According to MACE-MPA-0 (machine-learned potential), triclinic Ga2Sb2TeS3Se2 (P1) has a G_Hill of 8.14 GPa, a VRH Young's modulus of 20.15 GPa, a ν (Hill average) of 0.237, an isotropic aggregate VP of 2.417 km s⁻¹, a transverse wave speed cT in a polycrystalline solid of 1.419 km s⁻¹ and an elastic Debye temperature θD of 148.4 K.

According to PET-OMat-S (machine-learned potential), tetragonal intermetallic RuPdNi2 (P4/mmm) has a G_Hill of 77.59 GPa, a VRH Young's modulus of 205.7 GPa, a stiffness matrix element C11 of 272.3 GPa, a stiffness matrix element C12 of 146.4 GPa, a stiffness matrix element C13 of 173.6 GPa and a stiffness matrix element C33 of 236.5 GPa.

According to DFT (PBEsol), theta-aluminum oxide has a G_Hill of 102.7 GPa, a VRH Young's modulus of 261.7 GPa, an ω_max(Γ) of the simulation cell of 819.6 cm-1, a ν (Hill average) of 0.275, an isotropic aggregate VP of 9.592 km s⁻¹ and a transverse wave speed cT in a polycrystalline solid of 5.347 km s⁻¹. Measurements on Al2O3 (phase not stated) find a shear modulus of 148 GPa (ceramic), a Young's modulus of 400 GPa (bulk value) and a transverse speed of sound of 6.373 km/s (polycrystal, 298 K, ultrasonic). Measurements on Al2O3 (α (corundum), R-3c) find a Poisson's ratio of 0.21 (ceramic, 99.5% pure alumina). Measurements on Al2O3 (α, R-3c) find a longitudinal speed of sound of 11.2 km/s.

According to MACE-MPA-0 (machine-learned potential), orthorhombic intermetallic LaNi3Ag2 (Cmmm) has a G_Hill of 38.68 GPa, a VRH Young's modulus of 102.0 GPa, a ν (Hill average) of 0.318, an isotropic aggregate VP of 4.136 km s⁻¹, a transverse wave speed cT in a polycrystalline solid of 2.137 km s⁻¹ and an elastic Debye temperature θD of 275.2 K.

According to PET-MAD-S 1.6 (machine-learned potential), triclinic cesium potassium gallium iodide Cs3KGaI5 (P1) has a G_Hill of 4.30 GPa, a VRH Young's modulus of 10.95 GPa, an ω_max(Γ) of the simulation cell of 106.2 cm-1, an excess enthalpy over a mechanical mixture of I4 K4GaI5 and I4 Cs4GaI5 of 7.089 meV atom⁻¹, a ν (Hill average) of 0.273 and an isotropic aggregate VP of 1.946 km s⁻¹.

At the GFN1-xTB (tight binding) level, orthorhombic HfSi3C4 (Amm2) shows a G_Hill of 75.44 GPa, a VRH Young's modulus of 196.8 GPa, a ν (Hill average) of 0.304, an isotropic aggregate VP of 7.193 km s⁻¹ and a transverse wave speed cT in a polycrystalline solid of 3.817 km s⁻¹.

At the MACE-MPA-0 (machine-learned potential) level, monoclinic sodium yttrium bismuth selenide Na2YBiSe4 (P2/m) shows a G_Hill of 21.35 GPa, a VRH Young's modulus of 53.48 GPa, a ν (Hill average) of 0.253, an isotropic aggregate VP of 3.561 km s⁻¹, a transverse wave speed cT in a polycrystalline solid of 2.049 km s⁻¹ and an elastic Debye temperature θD of 226.0 K.

At the Stillinger-Weber (force field) level, Hg3STe2 (Cmc21) shows a G_Hill of 16.02 GPa, a VRH Young's modulus of 43.30 GPa, a ν (Hill average) of 0.351, an isotropic aggregate VP of 2.943 km s⁻¹, a transverse wave speed cT in a polycrystalline solid of 1.410 km s⁻¹ and an elastic Debye temperature θD of 151.0 K.

According to PET-MAD-S 1.6 (machine-learned potential), tetragonal magnesium cadmium mercury selenide MgCd2HgSe4 (I-42m) has a G_Hill of 15.59 GPa, a VRH Young's modulus of 42.15 GPa, a stiffness matrix element C11 of 58.98 GPa, a stiffness matrix element C12 of 41.43 GPa, a stiffness matrix element C13 of 41.42 GPa and a stiffness matrix element C33 of 60.49 GPa.

According to DFT (PBEsol), InGa5NPAs4 (Pmm2) has a G_Hill of 44.74 GPa, a VRH Young's modulus of 112.8 GPa, a ν (Hill average) of 0.261, a calculated Vickers hardness (empirical relation) of 6.755 GPa, an isotropic aggregate VP of 5.068 km s⁻¹ and a transverse wave speed cT in a polycrystalline solid of 2.884 km s⁻¹.

At the PET-OMat-S (machine-learned potential) level, NaAsS2 (Pm) shows a G_Hill of 11.38 GPa, a VRH Young's modulus of 29.17 GPa, a ν (Hill average) of 0.281, an isotropic aggregate VP of 3.614 km s⁻¹, a transverse wave speed cT in a polycrystalline solid of 1.994 km s⁻¹ and an elastic Debye temperature θD of 230.9 K.

According to MACE-MPA-0 (machine-learned potential), tetragonal intermetallic YIr2Sn (I4/mmm) has a G_Hill of 62.72 GPa, a VRH Young's modulus of 166.2 GPa, a stiffness matrix element C11 of 218.2 GPa, a stiffness matrix element C12 of 98.12 GPa, a stiffness matrix element C13 of 143.4 GPa and a stiffness matrix element C33 of 231.6 GPa.